Within DFT (r2SCAN), the (20-1) surface of Ga4TiO8 [C2/m] is found to have an E$_{surf}$ of 0.85 J m⁻².
Within DFT (r2SCAN), a Mn$_{2}$ScB$_{2}$(110) slab [I4/mmm, tetragonal] is found to have an E$_{surf}$ of 2.32 J m⁻².
Within DFT (r2SCAN), the (210) surface of MnFeCo2 [Fm-3m] is found to have an E$_{surf}$ of 2.66 J m⁻².
Within DFT (r2SCAN), the (0001) surface of MgBe2N2 [P-3m1] is found to have an E$_{surf}$ of 1.46 J m⁻².
a NiK$_{2}$H$_{5}$(101) slab [P4/mmm, tetragonal] was studied in DFT (r2SCAN), where its E$_{surf}$ equals 0.24 J m⁻².
a W$_{3}$CaO$_{9}$(10$\bar{1}$) slab [P2$_{1}$/m, monoclinic] was studied in DFT (r2SCAN), where its E$_{surf}$ equals 1.24 J m⁻².
an AgAsO$_{2}$(20$\bar{1}$) slab [C2, monoclinic] was studied in DFT (r2SCAN), where its E$_{surf}$ equals 0.48 J m⁻².
Within DFT (r2SCAN), the (01-12) surface of Sr2MgH6 [P-3m1] is found to have an E$_{surf}$ of 0.56 J m⁻².
a defect chalcopyrite Ga$_{2}$HgSe$_{4}$(103) slab was studied in r²SCAN+rVV10, where its E$_{surf}$ equals 0.59 J m⁻².
Within DFT (r2SCAN), a Pd$_{2}$LaGeSb(102) slab [P4/nmm, tetragonal] is found to have an E$_{surf}$ of 1.04 J m⁻².
Within DFT (r2SCAN), the (100) surface of CaP2 [Pna21] is found to have an E$_{surf}$ of 0.30 J m⁻².
Within r²SCAN+rVV10, an InTlSe$_{2}$(10$\bar{1}$7) slab [R$\bar{3}$m, rhombohedral] is found to have an E$_{surf}$ of 0.38 J m⁻².
Within DFT (r2SCAN), a Hf$_{2}$N(111) slab [P4$_{2}$/mnm, tetragonal] is found to have an E$_{surf}$ of 2.19 J m⁻².
an AlCd$_{2}$AgSe$_{4}$(101) slab [I$\bar{4}$2m, tetragonal] was studied in DFT (r2SCAN) (remark: may be polar), where its E$_{surf}$ equals 0.55 J m⁻².
Within DFT (r2SCAN), an Ir$_{2}$ScSi$_{2}$(116) slab [I4/mmm, tetragonal] is found to have an E$_{surf}$ of 1.85 J m⁻².
The (331) surface of Co2GaSn [Fm-3m] was studied in DFT (r2SCAN), where its E$_{surf}$ equals 1.23 J m⁻².
Within DFT (r2SCAN), an In$_{4}$BaSe$_{7}$(001) slab [Pmn2$_{1}$, orthorhombic] is found to have an E$_{surf}$ of 0.41 J m⁻².
Within DFT (r2SCAN), a GaZn$_{2}$AgSe$_{4}$(101) slab [I$\bar{4}$2m, tetragonal] is found to have an E$_{surf}$ of 0.45 J m⁻².
Within DFT (r2SCAN), a perovskite MnErO$_{3}$(100) slab is found to have an E$_{surf}$ of 1.21 J m⁻².
a NbCuF$_{6}$(102) slab [P4$_{2}$/mcm, tetragonal] was studied in r²SCAN+rVV10, where its E$_{surf}$ equals 0.24 J m⁻².
an AlLiRb$_{2}$H$_{6}$(21$\bar{3}$0) slab [P$\bar{3}$m1, trigonal] was studied in DFT (r2SCAN), where its E$_{surf}$ equals 0.33 J m⁻².
Within DFT (r2SCAN), a RhNi$_{2}$P(101) slab [I$\bar{4}$, tetragonal] is found to have an E$_{surf}$ of 1.82 J m⁻².
a Sb$_{2}$TeSe$_{2}$(40$\bar{1}$) slab [C2/m, monoclinic] was studied in r²SCAN+rVV10 (remark: perhaps lowered by a distortion), where its E$_{surf}$ equals 0.29 J m⁻².
Within DFT (r2SCAN), a BaLi$_{2}$SiS$_{4}$(100) slab [I$\bar{4}$2m, tetragonal] is found to have an E$_{surf}$ of 0.50 J m⁻².
a CuNi$_{3}$(111) slab [I4/mmm, tetragonal] was studied in DFT (r2SCAN), where its E$_{surf}$ equals 2.26 J m⁻².
Within DFT (r2SCAN), a VHfO$_{4}$(110) slab [C2/m, monoclinic] is found to have an E$_{surf}$ of 0.92 J m⁻².
a GaHf$_{2}$(111) slab [I4/mcm, tetragonal] was studied in DFT (r2SCAN), where its E$_{surf}$ equals 2.08 J m⁻².
an A15 SnTa$_{3}$(211) slab was studied in DFT (r2SCAN), where its E$_{surf}$ equals 2.04 J m⁻².
Within r²SCAN+D4, the (01-12) surface of CS2O3F2 [P3121] is found to have an E$_{surf}$ of 0.13 J m⁻².
a Hf$_{3}$Te$_{4}$(10$\bar{1}$0) slab [P6$_{3}$/m, hexagonal] was studied in DFT (r2SCAN), where its E$_{surf}$ equals 0.56 J m⁻².
The (233) surface of FeCoB [Ima2] was studied in DFT (r2SCAN), where its E$_{surf}$ equals 2.77 J m⁻².
Within DFT (r2SCAN), the (010) surface of Sc6Au5Cd [Cmmm] is found to have an E$_{surf}$ of 1.21 J m⁻².